Computed values

Formula, Space group, System, Method, Remark, Result
titanium, P6_3/mmc, "interstitial fluorine, lowest-energy site, F coordinated by 6 Ti, F from HF with H2 released", r²SCAN+rVV10 on rescaled r²SCAN geometries, not checked against measurements, E_sol (no ZPE) -1.25 eV; solution energy E_sol with r²SCAN ZPE -1.31 eV
an extra Al atom in amorphous La2Si2O7, -, "charge +1, Fermi level at mid-gap, mean over cells' lowest sites", HSE06 on r²SCAN geometries, not checked against measurements; a learned potential made the glass, solution energy (atomic Al reference) -4.13 eV